Computed values

r2SCAN meta-GGA run on amorphous InGaZnO4 (cooled at 3 K/ps), Ga atom (bonded to 4 O; 3.48 Å from the defect) at interstitial H (charge +1; as a hydroxyl; nearest metals Zn at 2.3 Å, Ga at 2.4 Å, In at 2.5 Å, In at 2.8 Å and Zn at 3.0 Å) (remark: not checked against measurements; a learned potential made the glass; includes a lasting rearrangement of the glass; without the cell's charged background, about 0.2 eV higher per unit of positive charge; with the core hole its sign may differ) finished: initial-state ΔBE(Ga 1s) vs. the Ga mean in the defect-free film = -0.39 eV, change in the atom's initial-state Ga 1s binding energy on introducing the defect = -0.03 eV
r2SCAN meta-GGA run on amorphous-phase Ga2O3, Ga atom (bonded to 5 O; 3.90 Å from the defect) at an O vacancy holding one H (charge -1; as H on metal; the missing O was bonded to 3 Ga; nearest metals Ga at 1.7 Å, Ga at 1.8 Å, Ga at 2.5 Å, Ga at 3.0 Å and Ga at 3.7 Å) (remark: not checked against measurements; a learned potential made the glass; metals trap two of the electrons, and in HSE06 such forms are almost never as stable as charge +1; without the cell's charged background, about 0.2 eV higher per unit of positive charge; with the core hole its sign may differ) finished: initial-state ΔBE(Ga 1s) vs. the Ga mean in the defect-free film = -0.31 eV, change in the atom's initial-state Ga 1s binding energy on introducing the defect = -0.03 eV
r2SCAN meta-GGA run on amorphous In-Ga-Zn-O (In:Ga:Zn = 4:2:3), Ga atom (bonded to 4 O; 2.64 Å from the defect) at interstitial H (charge -1; as a hydroxyl; nearest metals Ga at 2.3 Å, Zn at 2.5 Å, Zn at 2.5 Å, Zn at 2.5 Å and Ga at 2.6 Å) (remark: not checked against measurements; a learned potential made the glass; it may ionize in a larger cell; metals trap two of the electrons, and in HSE06 such forms are almost never as stable as charge +1; without the cell's charged background, about 0.2 eV higher per unit of positive charge; with the core hole its sign may differ) finished: initial-state ΔBE(Ga 1s) vs. the Ga mean in the defect-free film = 0.04 eV, change in the atom's initial-state Ga 1s binding energy on introducing the defect = -0.01 eV
r2SCAN meta-GGA run on amorphous In-Ga-Zn-O (In:Ga:Zn = 1:3:2), Ga atom (with a share of the trapped electrons; neighbours O at 1.89, 1.92 and 1.94 Å; nearest metal Zn at 2.38 Å; 3.25 Å from the defect) at interstitial H (charge -1; as a hydroxyl; nearest metals Zn at 2.4 Å, Zn at 2.5 Å, Ga at 2.5 Å, Zn at 2.8 Å and In at 3.1 Å) (remark: not checked against measurements; a learned potential made the glass; metals trap two of the electrons, and in HSE06 such forms are almost never as stable as charge +1; includes a lasting rearrangement of the glass; without the cell's charged background, about 0.2 eV higher per unit of positive charge; with the core hole its sign may differ) finished: initial-state ΔBE(Ga 1s) vs. the Ga mean in the defect-free film = -0.34 eV, change in the atom's initial-state Ga 1s binding energy on introducing the defect = -0.47 eV